When Hf2CuGe2(010) [C2/m] (t_film = 7.6 Å) is calculated with r2SCAN, the surface energy per unit area is 2.06 J m-2.